DFT results

## K$_{6}$O$_{7}$Si$_{2}$ (space group #14), point defect V$_{Si}$
r2SCAN with HSE06 band edges results
N$_{unpaired}$ (q = -4): 0.00

## BaMo$_{4}$O$_{16}$P$_{2}$ (space group #121), point defect Ta$_{Mo}$
r2SCAN with HSE06 band edges results
N$_{unpaired}$ (q = +1): 0.00
N$_{unpaired}$ (q = 0): 1
N$_{unpaired}$ (q = -1): 0.00

## Ba2CaUO6 (space group C2/m), U vacancy
r2SCAN with HSE06 band edges results
remark: further charges may be stable
N$_{unpaired}$ (q = +4): 0.00
N$_{unpaired}$ (q = +3): 1
N$_{unpaired}$ (q = +2): 0.00
N$_{unpaired}$ (q = 0): 0.00
N$_{unpaired}$ (q = -2): 0.00
N$_{unpaired}$ (q = -4): 0.00

## Bi$_{14}$Mo$_{5}$O$_{36}$ (space group #5), point defect V$_{Bi}$, site 4c at 0.24 0.0 0.81
r2SCAN with HSE06 band edges results
remark: further charges may be stable
N$_{unpaired}$ (q = +1): 2
N$_{unpaired}$ (q = -3): 0.00